DFT results

[PET-OMat-S+D3(BJ) (machine-learned potential)] AgAuTe in Cmcm, -4.5% uniaxial strain along [001] (remark: doubtful: it relaxed to a cell whose proportions differ from the given one's by over 8%): energy relative to the unstrained cell = 1.647 meV/atom, uniaxial stress, positive in tension = -0.513 GPa
[LAK] InN₂Sc in R3̄m, -2% biaxial strain in the (0001) plane: energy relative to the unstrained cell = 15.23 meV/atom, mean in-plane stress, positive in tension = -9.639 GPa
[GGA-PBE] BiSbS3, sheet, -0.8% biaxial strain in its plane: energy relative to the unstrained cell = 1.145 meV/atom, mean in-plane stress, positive in tension = -0.790 N/m
[CHGNet 0.3.0 (machine-learned potential)] AlGa₂P₃ in P3m1, -1% biaxial strain in the (0001) plane: energy relative to the unstrained cell = 1.320 meV/atom, mean in-plane stress, positive in tension = -0.972 GPa
[EAM (force field)] Fe₃Ni₂Pd in C2/m, +2% biaxial strain in the (001) plane: energy relative to the unstrained cell = 7.347 meV/atom, mean in-plane stress, positive in tension = 4.736 GPa
[LDA] Ge₂SbScTe₅ in P3m1, -0.8% uniaxial strain along [1-100]: energy relative to the unstrained cell = 0.360 meV/atom, uniaxial stress, positive in tension = -0.533 GPa
[MACE-MPA-0 (machine-learned potential)] HfZrTi2Nb2N6 in P3m1, -2.4% biaxial strain in the (0001) plane: energy relative to the unstrained cell = 14.93 meV/atom, mean in-plane stress, positive in tension = -9.457 GPa
[Stillinger-Weber (force field)] CdZn5SeTe5 in P3m1, +0.8% biaxial strain in the (11-20) plane: energy relative to the unstrained cell = 0.961 meV/atom, mean in-plane stress, positive in tension = 0.680 GPa